When gaseous GeMe(vinyl)⁻ (doublet, anion of: methyl(vinyl)germanium) is calculated with ωB97X-D3(BJ), the Hirshfeld charge q(Ge) is -0.30 e, the methyl ligand Hirshfeld charge q(Me) is -0.28 e, the Hirshfeld charge of the vinyl ligand is -0.42 e, the Hirshfeld spin on Ge is 0.71, the Hirshfeld spin population on the methyl ligand is 0.07 and the Hirshfeld α − β electron population of the CH=CH₂ ligand is 0.22.
When gaseous GeMe2I⁻ (singlet, anion of: iododimethylgermanium) is calculated with ωB97X-D3(BJ), the Hirshfeld charge q(Ge) is -0.07 e, the charge per CH3 ligand (Hirshfeld) is -0.26 e and the Hirshfeld charge q(I) is -0.42 e.
When gaseous GeMe3Br⁺ (doublet, cation of: bromotrimethylgermane) is calculated with ωB97X-D3(BJ), the Hirshfeld charge q(Ge) is 0.50 e, the lowest Hirshfeld charge on a single methyl ligand is 0.08 e, the most positive Hirshfeld charge of an individual coordinated methyl group is 0.30 e, the Hirshfeld charge q(Br) is 0.04 e, the Hirshfeld spin on Ge is 0.14 and the lowest Hirshfeld spin population among the CH3 ligands is 0.04.
We ran ωB97X-D3(BJ) on gaseous GeMe3(OAc)⁺ (doublet, cation of: (acetato)trimethylgermane) and found that its Hirshfeld charge q(Ge) is 0.58 e, its lowest Hirshfeld charge on a single methyl ligand is 0.07 e, its most positive Hirshfeld charge of an individual coordinated methyl group is 0.22 e, its Hirshfeld charge on the acetato ligand is 0.07 e, its Hirshfeld spin on Ge is 0.12 and its lowest Hirshfeld spin population among the CH3 ligands is 0.04.
When gaseous GeF2Cl⁻ (singlet, anion of: chlorodifluorogermyl radical) is calculated with ωB97X-D3(BJ), the Hirshfeld charge q(Ge) is 0.10 e, the Hirshfeld atomic charge of each F is -0.35 e and the Hirshfeld charge q(Cl) is -0.40 e.
We ran ωB97X-D3(BJ) on gaseous GeMe2Cl (name: chlorodimethylgermanium) and found that its Hirshfeld charge q(Ge) is 0.32 e, its charge per CH3 ligand (Hirshfeld) is -0.06 e, its Hirshfeld charge q(Cl) is -0.20 e, its Hirshfeld spin on Ge is 0.69, its Hirshfeld spin population on each methyl ligand is 0.11 and its Hirshfeld spin on Cl is 0.09.
We ran ωB97X-D3(BJ) on gaseous GeMe3(OPh) (name: trimethyl(phenoxy)germane) and found that its Hirshfeld charge q(Ge) is 0.48 e, its charge per CH3 ligand (Hirshfeld) is -0.07 e and its Hirshfeld charge on the phenoxo ligand is -0.26 e.
We ran ωB97X-D3(BJ) on gaseous GeS2⁻ (doublet, anion of: germanium disulfide) and found that its Hirshfeld charge q(Ge) is 0.04 e, its Hirshfeld atomic charge of each S is -0.52 e, its Hirshfeld spin on Ge is 0.48 and its Hirshfeld atomic spin population of each S is 0.26.